Simulation summary

bilayer of GaSe-type Ga2SSe (S-Ga-Ga-Se from the bottom) on GaSe-type Ga2SSe (Se-Ga-Ga-S from the bottom) in AbbA AccA stacking, sites lettered from the bottom, anions in capitals
functional: r2SCAN+rVV10
remark: not checked against measurements
ΔE relative to AbbA BaaB stacking: 69.61 meV per unit cell
interlayer gap Δz between the interfacial atomic planes: 3.836 angstrom

bilayer of GaSe-type GaInS2 (S-Ga-In-S from the bottom) midway between AbbA BaaB and AbbA CbbC stacking, sites lettered from the bottom, anions in capitals
functional: HSE06-D3(BJ) on r2SCAN+rVV10 geometries
remark: not checked against measurements; sensitive to the layer spacing, which this method didn't relax
ΔE relative to AbbA BaaB stacking: 19.73 meV per unit cell